{"compound": "orthorhombic VMoGe₂Si₂", "space_group": "F222", "system": "on the lattice of TiMoGe2Si2", "method": "AM05", "density of states within about 0.2 eV of the Fermi energy [states/eV per atom]": 0.591}
{"compound": "orthorhombic In₈SeS₄Te₃", "space_group": "Cmm2", "system": "+1.5% uniaxial strain along [001]", "method": "PET-MAD-S 1.6 (machine-learned potential)", "mean atomic volume [Å^3/atom]": 29}
{"compound": "CdSc2S4", "space_group": "I-4", "method": "DFT-PBE", "bulk modulus [GPa]": 23}
{"compound": "trigonal VW₂CN₂", "space_group": "P3m1", "method": "PET-MAD-S 1.6 (machine-learned potential)", "lowest zone-center optical phonon frequency (negative if imaginary) [cm^-1]": 103.4}
{"compound": "tetragonal Cs₂PbCdBr₆", "space_group": "P4/mmm", "method": "DFT-PBEsol", "me* [m0]": 0.31}
{"compound": "orthorhombic Al₄PAs₃", "space_group": "Pmm2", "system": "+2% biaxial strain in the (001) plane", "method": "DFT-PBE", "mean atomic volume [Å^3/atom]": 23}
{"compound": "cubic Si₅Ge₃", "space_group": "P4̄3m", "system": "at 1.5 GPa", "method": "DFT-PBEsol", "remark": "without LO-TO splitting", "ω_max(Γ) [cm^-1]": 476}
{"compound": "monoclinic CoNiGeSi", "space_group": "Pm", "system": "+6.75% shear strain between [001] and [010]", "method": "DFT-PBEsol", "density of states within about 0.2 eV of the Fermi energy [states/eV per atom]": 0.383, "energy relative to the unstrained structure [meV/atom]": 18.17, "shear stress τ [GPa]": 6.974}
{"compound": "Co2NiPt", "space_group": "I4/mmm", "method": "EAM (force field)", "mean atomic volume [Å^3/atom]": 12}
{"compound": "trigonal LiTi₃Se₆", "space_group": "P3̄m1", "method": "vdW-DF-cx", "density of states within about 0.2 eV of the Fermi energy [states/eV per atom]": 0.418}
{"compound": "trigonal Co₂AlPb₂", "space_group": "P3̄m1", "system": "+1% biaxial strain in the (0001) plane", "method": "DFT (LDA)", "density of states within about 0.2 eV of the Fermi energy [states/eV per atom]": 0.847, "energy relative to the unstrained structure [meV/atom]": 1.389, "half-trace of the in-plane stress tensor (compression negative) [GPa]": 1.506}
{"compound": "monoclinic Cd₃S₂Se", "space_group": "C2/m", "system": "-3.6% biaxial strain in the (001) plane", "method": "PET-MAD-S 1.6 (machine-learned potential)", "mean atomic volume [Å^3/atom]": 20}